First-principles data

Formula; Symmetry; Case; Theory; Remark; Lattice thermal conductivity at 200 K [W/(m K)]; Lattice thermal conductivity at 400 K [W/(m K)]; Lattice thermal conductivity at 600 K [W/(m K)]
zinc-blende GeSi; F-43m; substitutional oxygen impurity at the germanium site, ordered model, defect charge -1, 1 unpaired electron, O moved off site as if an interstitial adjacent to a vacancy, carriers not scattering phonons, 1·10²⁰ defects/cm³; PBEsol (partly with r2SCAN force constants) + T-matrix and Boltzmann transport; "the same calculation in r2SCAN missed its lab check on dopants that give free carriers; leaves out scattering by the defect's spin or reorientation; from a small supercell, whose images affect the defect strongly; the real, disordered material conducts heat much less well; rough, as an atom is too loosely held to be harmonic; the force constants are rough"; 36.1; 22.2; 17.1
α-Ga2O3; R-3c; substitutional lanthanum impurity at the gallium site, neutral, La relaxed off-center, defect concentration 1 × 10²⁰ cm⁻³, directionally averaged; r2SCAN + T-matrix and Boltzmann transport; "this method missed its lab check; the change in the bonds probably reaches beyond the atoms calculated"; 20.9; 10.1; 6.87
cubic AsB; F-43m; interstitial molybdenum atom, uncharged defects, concentration 1×10^20 cm^-3; PBEsol (partly with r2SCAN force constants) + T-matrix and Boltzmann transport; "the same calculation in r2SCAN missed its lab check; from a small supercell, whose images affect the defect strongly; the force constants are rough"; 125; 74.4; 58.2
OZn; -; substitutional chromium impurity at the zinc site, charge state +2, 2 unpaired electrons, free-carrier scattering neglected, defect concentration 1 × 10²⁰ cm⁻³, directionally averaged; PBEsol (partly with r2SCAN force constants) + T-matrix and Boltzmann transport; "the same calculation in r2SCAN missed its lab check on dopants that give free carriers; the defect's scattering is probably a little low; leaves out scattering by the defect's spin or reorientation"; 55.1; 26.0; 16.4
Si; -; substitutional bromine impurity, q = +2, 1 unpaired spin, defect density 1e20 cm⁻³, without phonon-carrier scattering; PBEsol (partly with r2SCAN force constants) + T-matrix and Boltzmann transport; "the same calculation in r2SCAN missed its lab check on dopants that give free carriers; leaves out scattering by the defect's spin or reorientation; from a small supercell, whose images affect the defect strongly"; 74.0; 42.3; 30.4
SeZn; -; substitutional boron impurity at the selenium site, q = -1, S = 2/2, without phonon–carrier scattering, n_def = 1×10²⁰ cm⁻³; r2SCAN + T-matrix and Boltzmann transport; "this method missed its lab check on dopants that give free carriers; the defect's scattering is probably a little low; leaves out scattering by the defect's spin or reorientation"; 20.6; 10.7; 6.97